Calculated properties

Crystal	Symmetry	Case	Method	Remark	Result
HfZrO4	Pc	Ta on Hf's site, polar orthorhombic phase, Hf and Zr in alternate (001) planes, charge 0, spin 1/2, about C1 symmetry, nucleus: Ta with 7 O at 2.03 to 2.27 Å, part of the defect and with the most spin	r2SCAN on HSE06 geometries	-	N↑ − N↓ in the atom's Voronoi cell 0.649 electrons
4H-SiC	P63mc	B on Si's site next to Ga on Si's site, 4H polytype, charge -1, spin 1/2, on the hexagonal site of Si and the hexagonal site of Si, about C1 symmetry, nucleus: C with 4 Si at 1.88 to 1.89 Å, 2.96 Å from the atom with the most spin	r2SCAN on HSE06 geometries	-	N↑ − N↓ in the atom's Voronoi cell 0.059 electrons
hafnium silicate (HfSiO₄)	I4₁/amd, No. 141	Co_Hf, charge -2, spin 3/2, about Cs symmetry, nucleus: Si with 4 O at 1.60 to 1.63 Å, 3.49 Å from the atom with the most spin	r2SCAN on HSE06 geometries	-	N↑ − N↓ in the atom's Voronoi cell 0.003 electrons
3C-gallium phosphide	-	(Hᵢ–V_P) defect complex, charge -1, spin 1/2, about Cs symmetry, nucleus: P with 4 Ga at 2.35 to 2.40 Å, 2.4 Å from the atom with the most spin	PBEsol on HSE06 geometries	-	N↑ − N↓ in the atom's Voronoi cell 0.070 electrons
wurtzite aluminum nitride	-	Au_Al, charge +2, spin 1, about C3v symmetry, nucleus: Al with 4 N at 1.86 to 1.92 Å, 1.92 Å from the atom with the most spin, mean of 3 alike	DD-PBE0 on HSE06 geometries	-	N↑ − N↓ in the atom's Voronoi cell 0.000 electrons
monoclinic HfO2	P21/c	C on O's site next to Ta on Hf's site, charge +2, spin 1/2, on the O site with 3 Hf at a mean 2.08 Å, about C1 symmetry, nucleus: Ta with 6 O at 1.98 to 2.19 Å and 1 C at 2.05 Å, part of the defect, 2.05 Å from the atom with the most spin	PBEsol on HSE06 geometries	-	N↑ − N↓ in the atom's Voronoi cell 0.063 electrons
monoclinic ZrO2	P21/c	F on O's site next to Sr on Zr's site, charge 0, spin 1/2, on the O site with 3 Zr at a mean 2.09 Å, about C1 symmetry, nucleus: Zr with 7 O at 2.04 to 2.31 Å, 3.94 Å from the atom with the most spin	PBEsol on HSE06 geometries	this charge is never the stable one	N↑ − N↓ in the atom's Voronoi cell 0.008 electrons
beta-silicon nitride	P6₃/m, No. 176	Rhᵢ, charge +2, spin 1/2, about Ci symmetry, nucleus: Si with 4 N at 1.70 to 1.78 Å, 2.84 Å from the atom with the most spin, mean of 2 alike	DFT-HSE06	-	N↑ − N↓ in the atom's Voronoi cell -0.001 electrons; integrated p spin density inside the atomic PAW sphere -0.001 electrons